When SiH₃Cl* on Si-terminated TiSi(210) (cell axes b < c < a) is calculated with detailed balance with unit sticking on RPBE//rev-vdW-DF2 (remark: the same calculation in rev-vdW-DF2 missed its lab check on binding energies), the log10 of the desorption rate constant in s⁻¹ (200 °C) is 11.9, the log10 of the desorption rate constant in s⁻¹ (300 °C) is 12.8 and the log10 of the desorption rate constant in s⁻¹ (400 °C) is 13.3.
We ran HSE06 on r2SCAN geometries on an O vacancy (charge +1; the missing O was bonded to 2 Ga and 1 Zn; nearest metals Ga at 1.8 Å, Zn at 2.1 Å, Ga at 2.5 Å, In at 3.4 Å and In at 3.7 Å) in InGaZnO₄ in a low-density amorphous state at 5.24 g/cm³ (remark: not checked against measurements; a learned potential made the glass; this form is never the stable one in HSE06) and found that its standard deviation of the whole ESR pattern from In, Ga and H hyperfine splittings is 140.4 mT, its standard deviation of the whole ESR pattern from In, Ga and H hyperfine splittings (without the nucleus that adds most) is 9.2 mT and its participation ratio of the spin (as a share of a cell of about 170 atoms) is 0.024.
When the reaction HCOOH → O2CH* + H* (by O-H scission) on clean Ru(0001) (1.01 nm² cell) is calculated with r2SCAN+rVV10, the O-H distance at the transition state (a bond that the reaction breaks) is 1.43 Å, the lower bound on the transition state's imaginary frequency is 911 cm-1 and the zero-point correction to the transition-state energy (relative to the separated reactants) is -0.20 eV.
When the hydrogen-oxygen pair (Hᵢ–Oᵢ) in ferroelectric orthorhombic hafnium(IV) oxide (in its lowest form at each charge) is calculated with DFT (r2SCAN) (remark: not checked against measurements), the relaxation volume (charge -3, Fermi level at the valence band top) is 11.7 Å³, the relaxation volume (charge -3, Fermi level at the conduction band bottom) is 6.4 Å³, the slope of the formation energy with tensile biaxial strain in the (001) plane (charge -3, Fermi level at the valence band top) is -105 meV/% and the slope of the formation energy with tensile strain under uniaxial stress along [100] (charge -3, Fermi level at the valence band top) is 46 meV/%.
We ran LAK on r2SCAN geometries on a Zn atom (neighbours O at 1.92, 1.93, 1.99 and 2.14 Å; H at 1.88 Å; nearest metal Zn at 2.64 Å; 1.88 Å from the defect) at interstitial H (charge 0; as H on metal; nearest metals Zn at 1.6 Å, Zn at 1.7 Å, Zn at 1.9 Å, Zn at 3.2 Å and Zn at 3.2 Å) in amorphous In-Ga-Zn oxide (In:Ga:Zn = 2:1:3) (remark: a learned potential made the glass; the structure isn't a minimum in HSE06; the isotropic part lacks core polarization; this form is never the stable one in HSE06) and found that its isotropic ⁶⁷Zn hyperfine coupling is -15.4 MHz, its principal ⁶⁷Zn hyperfine value (smallest in size) is -8.1 MHz, its principal ⁶⁷Zn hyperfine value (middle in size) is -17.7 MHz and its principal ⁶⁷Zn hyperfine value (largest in size) is -20.3 MHz.
We ran r2SCAN+rVV10 on CO₂ adsorbed on the clean, buckled-dimer Si(100)-p(2×2) surface (coverage 0.85 per nm², intact) (remark: this method missed its lab check) and found that its adsorption energy (negative if bound) is -1.19 eV.
We ran transition-state theory on r2SCAN+rVV10 on tricarbonyl(trimethylenemethane)ruthenium adsorbed on a full inhibitor layer of butylphosphonic acid (bound by BuPO3H2 → PC4H10O3* + ½ H2; 5.9 per nm²) on clean Mo(110) (1.54 nm² cell, gas at 10 Pa) (remark: not checked against measurements; with estimated vibrations) and found that its log10 of the equilibrium fractional coverage by the intact molecule, ignoring reactions (250 °C) is -10.9.
We ran hybrid DFT (HSE06) on a magnesium vacancy in magnesium monoxide [#225] (charge -1, spin 1/2, about C4v symmetry, nucleus: Mg with 6 O at 2.02 to 2.15 Å, 2.15 Å from the atom with the most spin, mean of 4 alike) (remark: HSE06, which gave the structure, may spread the hole too far; the isotropic part lacks core polarization) and found that its isotropic ²⁵Mg hyperfine coupling a is 2.15 MHz and its axial ²⁵Mg hyperfine coupling b (A∥ = a + 2b) is -0.23 MHz.
When Y-O bond breaking by HCl(aq) in Y₂O₃ modeled as an YCl₂(H₂O)-OY(OH)₂(H₂O) cluster (3 further explicit waters, etchant at 1 mol/L, its parts already together, a path on which the metal first binds the new group) is calculated with LC-ωPBE-D3(BJ)/SMD//B3LYP-D4 (remark: this method missed its lab check; includes the metal's uptake of water; the metal may hold too few waters; forms with a further bridge, which can be much lower, were left out), the Gibbs energy of the product complex relative to the separated reactants (25 °C) is -87.7 kJ/mol.
When CH₃OH* → CH₂OH* + H* on the Si-terminated C54-TiSi₂(111) surface is calculated with harmonic transition-state theory on r2SCAN+rVV10//rev-vdW-DF2 (remark: the same calculation in rev-vdW-DF2 missed its lab check on barriers), the log10 of the forward rate constant in s⁻¹ (200 °C) is -1.9, the log10 of the forward rate constant in s⁻¹ (300 °C) is 0.5, the log10 of the forward rate constant in s⁻¹ (400 °C) is 2.3, the log10 of the backward rate constant in s⁻¹ (300 °C, per site at unit coverages) is 1.8 and the log10 of the reaction probability per collision from the gas (300 °C) is -11.4.
We ran ωB97M-V//ωB97X-D3(BJ) on the OH⁻ + GeF fragmentation channel in DEA to gaseous GeF(OH) (remark: not checked against measurements) and found that its thermochemical threshold energy at 0 K is 2.90 eV.
When a surface Ir atom (bonded to 9 Ir, and to C of the adsorbate; 0.2 Å above the adsorbate-free surface's top heavy atom; one of 2 alike) beside reacted W(CO)6 (split into C4O4W (on Ir) and 2 × CO (on Ir)) on clean Ir(111) (coverage 0.98 per nm²) is calculated with r2SCAN on r2SCAN+rVV10 geometries (remark: other products may be lower), the Bader charge of Ir (ground state) is 0.10 e and the Bader charge of Ir (with the core hole, counting its charge) is -0.06 e.
When an N atom (in C11H24HfN3; bonded to 2 C and Hf; N-C 1.43 to 1.44 Å, N-Hf 2.10 Å) of reacted HfCp(NMe2)3 (turned into C11H24HfN3 (with H from the slab, on O)) on hydroxylated monoclinic ZrO2(-111), with 4.5 bridging OH per nm² (coverage 0.75 per nm²) is calculated with PBEsol ΔSCF on r2SCAN+rVV10 geometries (remark: not checked against measurements; other products may be lower), the core-level N 1s binding-energy shift (relative to N bonded to 2 C and Hf in gaseous HfCp(NMe2)3) is -1.01 eV.
We ran HSE06 on r2SCAN geometries on an In atom (with a share of the trapped electrons; neighbours O at 2.08, 2.09, 2.16 and 2.20 Å; nearest metal In at 2.93 Å; 2.3 Å from the defect) at an O vacancy (charge 0; the missing O was bonded to 2 In and 1 Ga; nearest metals In at 1.8 Å, In at 2.3 Å, Ga at 3.0 Å, Ga at 3.1 Å and Ga at 3.3 Å) in a-InGaO (In:Ga = 1:1) (remark: such values missed their lab check, which had only other elements; a learned potential made the glass) and found that its quadrupole coupling C_Q of ¹¹⁵In is -290 MHz and its field-gradient asymmetry η is 0.41.
When the Cl-transfer step from adsorbed SiClCH₃ to the Co(0001) surface, SiClCH₃* → SiCH₃* + Cl* is calculated with rev-vdW-DF2 (remark: this method missed its lab check), the activation barrier from the adsorbed reactant is 0.05 eV.
When HfO₂ in the tetragonal P42/nmc structure with Lu replacing 6.25% of the cations, charge-balanced by vacancies on 1.56% of the O sites (stress-free, one quasi-random Hf30Lu2O63 cell) is calculated with r2SCAN+rVV10 (remark: not checked against measurements), the computed band gap (counting any defect levels) is 4.78 eV.
When the fcc Cu Σ11[11̄0](771̄)/(5̄5̄7) ATGB is calculated with DFT (r2SCAN) (remark: not checked against measurements; a lower structure may exist; the work of separation may be too high; may not be converged; may depend on the cell's size), the work of separation is 2.88 J/m².
We ran LDA on r2SCAN+rVV10 geometries on a polar Pca2_1 Hf₀.₅Zr₀.₅O₂(001) slab between the Ti faces of two TiN(111) electrodes shorted together (8 cation planes thick, ordered alloy, rock-salt TiN strained to fit the film, abrupt single-domain model, polarization counted from cubic fluorite, with 1/2 F added for each outermost cation at its top interface, at the top electrode) (remark: the same calculation in r2SCAN+rVV10 missed its lab check; sensitive to spin; includes any change in the interface's bonding) and found that its change in the electron barrier on polarization switching (pointing away from the electrode minus toward it) is -0.16 eV.
When MoO2Cl2 adsorbed on a full inhibitor layer of hexanethiol (bound by HexSH + OH* → C6H13S* + H2O; 4.5 per nm²), less one molecule per cell, on non-crystalline Al₂O₃ with 7.2 surface OH groups per square nanometer (1.11 nm² cell) is calculated with r2SCAN+rVV10 (remark: one patch of a glass that a learned potential made; the slab has a lower form), the shortest distance from the molecule's Cl to the surface's H is 2.53 Å, the height of the precursor's Mo above the undisturbed layer's top heavy atom is -3.5 Å and the net Bader charge of the adsorbed molecule is -0.09 e.
We ran binary-encounter-Bethe (BEB) theory on Hartree-Fock orbitals with an ωB97M-V threshold on gaseous CH2C≡CH (name: propargyl radical) (remark: not checked against measurements) and found that its total electron-impact ionization cross section at 70 eV is 6.64 Å², its total electron-impact ionization cross section at 100 eV is 6.43 Å², its total electron-impact ionization cross section at 200 eV is 5.06 Å², its total electron-impact ionization cross section at 500 eV is 2.95 Å² and its total electron-impact ionization cross section at 1000 eV is 1.78 Å².
When a Zn atom (bonded to 4 O; 3.95 Å from the defect) at interstitial H (charge -1; as H on metal; nearest metals In at 1.8 Å, In at 2.0 Å, In at 2.9 Å, Zn at 3.0 Å and Zn at 3.0 Å) in amorphous InGaZnO_x (In/Ga/Zn molar ratio 1/1/2) is calculated with LAK on r2SCAN geometries (remark: such values missed their lab check; a learned potential made the glass; usually not the lowest form at this charge; includes a lasting rearrangement of the glass), the quadrupole coupling C_Q of ⁶⁷Zn is -22.7 MHz.
We ran DFT (r2SCAN) on the lithium-lithium pair (Li_Ga–Liᵢ) in wurtzite gallium mononitride (charge -1, Cs symmetry, local vibrational mode: the 3rd highest of 9 found about its light atoms, mostly of atoms other than the defect's Li and Li, in a phonon gap) (remark: its lab check passed, but had no case like this; further local modes may be missing) and found that its isotope shift of the harmonic wavenumber (⁶Li in place of ⁷Li at both of the defect's Li) is 1.5 cm-1.
We ran ωB97X-D3(BJ) on gaseous MoCl3(NH2) (name: amidotrichloromolybdenum) and found that its Hirshfeld charge on the Mo atom is 0.65 e, its Hirshfeld charge on each Cl atom is -0.20 e, its Hirshfeld charge on the amido ligand is -0.04 e, its Hirshfeld spin population on the Mo atom is 1.58, its lowest Hirshfeld spin population on one Cl atom is 0.09 and its highest Hirshfeld spin population on one Cl atom is 0.17.
We ran r2SCAN+rVV10 on SiH2Cl2 adsorbed on bare cubic TaN(100), distorted (coverage 0.65 per nm², reacted: split into SiH2Cl (on Ta) and Cl (on Ta), 1 Si-Cl bond opened) (remark: this method missed its lab check; the thin slab distorts; the surface is metastable, as it has a lower form; other products may be lower) and found that its reactive adsorption energy from the gas (negative if exothermic) is -3.13 eV.
When the gas-phase dissociation SiH2(py) → SiH(py) + H (py: pyridine) is calculated with B2GP-PLYP-D3(BJ)//ωB97X-D3(BJ) (remark: not checked against measurements), the bond dissociation energy at 0 K is 3.07 eV.
When O vacancy with added N near the amorphous Al₂O₃/amorphous InGa₃Zn₂O₈ interface (0.8 Å into the amorphous InGa3Zn2O8 from interface 2) is calculated with hybrid DFT (HSE06) (remark: one site in one model), the net spin moment (charge state +4) is 1 μB, the length of the N atom's shortest bond, to O (charge state +4) is 1.136 Å, the intrinsic atomic orbital (IAO) charge of the N atom (charge state +4) is 0.18 e and the largest Hirshfeld spin of one atom, on N (charge state +4) is 0.47 μB.
We ran HSE06 ΔSCF on r2SCAN+rVV10 geometries on a surface Al atom (bonded to 3 N, and to Cl of the adsorbate; 2.0 Å below the adsorbate-free surface's top heavy atom) beside reacted SiCl4 (split into Cl3H2NSi (with NH2 from the slab, with no bond to the surface) and Cl (on Al)) on AlN(0001) surface with 3/4 of the topmost Al atoms terminated by NH₂ and the remaining 1/4 by NH₃ (coverage 1.00 per nm²) (remark: its lab check passed, but had no case like this; the slab has an unscreened polarization field; the slab's own field lowers the top's lines by roughly 0.55 eV against the substrate's; its calibration, in a metal, may not carry over; other products may be lower) and found that its core-level Al 2p3/2 binding energy (from the vacuum level of the adsorbate-free surface, calibrated to one measured line) is 77.48 eV.
We ran r2SCAN+rVV10 on MoCl₅ on α-cristobalite SiO₂(101) with 4.9 single silanols per nm² (coverage 0.61 per nm², intact) and found that its net Bader charge on the adsorbate is -0.05 e, its vacuum level shift on adsorption is 0.06 eV and its magnitude of the adsorbate's Hirshfeld spin moment is 0.98 μB.
When an H atom (neighbours Zn at 1.76 Å (which has 4 O), Zn at 1.80 Å (4 O); nearest O at 2.29 and 2.41 Å) with the most spin in its sphere at interstitial H (charge 0; as H on metal; nearest metals Zn at 1.8 Å, Zn at 1.8 Å, Zn at 2.4 Å, Zn at 3.0 Å and Zn at 3.1 Å) in a-InZnO (In:Zn = 1:3) is calculated with LAK on r2SCAN geometries (remark: a learned potential made the glass; the structure isn't a minimum in HSE06; this form is never the stable one in HSE06), the isotropic ¹H hyperfine coupling is 669 MHz, the principal ¹H hyperfine value (smallest in size) is 666 MHz, the principal ¹H hyperfine value (middle in size) is 668 MHz and the principal ¹H hyperfine value (largest in size) is 672 MHz.
We ran ωB97M-V/SMD//B3LYP-D4 on neutral In–P bond hydrolysis in In(OH)₂(H₂O)–PH₂ (InP cluster model) in water (3 further explicit waters, in pure water, hydrolysis) (remark: this method missed its lab check; includes the metal's uptake of water; the metal may hold too few waters) and found that its electronic energy of the reactant complex relative to the separated reactants is -69.9 kJ/mol, its electronic energy of the first transition state relative to the separated reactants (H transfer) is 43.3 kJ/mol, its electronic energy of the intermediate relative to the separated reactants (with the bond whole and no new group other than water on the metal) is -22.1 kJ/mol and its electronic energy of the product complex relative to the separated reactants is -7.8 kJ/mol.
We ran transition-state theory on r2SCAN+rVV10 on MoO2Cl2 adsorbed on a full inhibitor layer of bis(dimethylamino)dimethylsilane (bound by SiMe2(NMe2)2 + H* → SiC4H12N* + C2H7N; 3.1 per nm²), less one molecule per cell, on amorphous Ta2O5 with 4.7 OH per nm² (1.27 nm² cell, gas at 10 Pa) (remark: not checked against measurements; a better pose may have been missed; one patch of a glass that a learned potential made; the slab has a lower form; with estimated vibrations) and found that its log10 of the equilibrium fractional coverage by the intact molecule, ignoring reactions (400 °C) is -9.9.
When the formation of Al(N(CH₃)₂)2Cl* and TiCl₃* from Al(N(CH₃)₂)2* and TiCl₄* on the Al termination of γ-TiAl(110) is calculated with r2SCAN+rVV10//rev-vdW-DF2 (remark: this method puts whole depositions too far uphill; the energy of spin polarization is rev-vdW-DF2's; the slab's lower magnetic state isn't used), the reaction energy (each species adsorbed separately) is 0.16 eV.